{"compound": "Mn2InBiO6", "space_group": "R3", "system": "Co replacing Mn (site 1 of 2), 1 in 8", "method": "r²SCAN", "remark": "doubtful: the run may have ended in a false, metastable or unconverged electronic or spin state", "substitution energy E_sub [eV]": 2.4}